RuNiSi<sub>2</sub> in P2<sub>1</sub>, +1.6% biaxial strain parallel to (100), zero out-of-plane strain; PET-OMat-S (machine-learned potential); lowest optical phonon at the zone centre (negative if imaginary) 115.2 cm⁻¹
GeSiO<sub>4</sub> in Cmmm, [001], [100] shear strain component = +3.38%; MACE-MPA-0+D3(BJ) (machine-learned potential); lowest optical phonon at the zone centre (negative if imaginary) 185.6 cm⁻¹
Ga2AlP2As in P3m1; PBE; lowest optical phonon at the zone centre (negative if imaginary) 69.61 cm⁻¹
zinc-blende SnGe, under biaxial strain of -3% in the (001) plane; PET-OMAD-S (machine-learned potential); lowest optical phonon at the zone centre (negative if imaginary) 233.3 cm⁻¹